Simulation summary

## tetragonal RuCoAl2 in P4/mmm, #123
PBE results
remark: doubtful: it includes the strain energy of another functional's geometry
formation energy from the elements: -0.6 eV/atom

## monoclinic OsRu3P8 in C2/m, #12
PET-OMat-S (machine-learned potential) results
speed of sound (shear waves, polycrystal): 4.394 km s⁻¹
θD from elastic constants: 589.4 K

## orthorhombic MnFeGaBi in Pmn2_1, #31
PBE results
total magnetic moment per atom: 1.2 μB/atom

## zinc-blende AlP in F-43m, (110) surface, 17.4 Å film
TPSS results
remark: doubtful: it includes the strain energy of another functional's geometry
γ_surf: 0.9 J/m2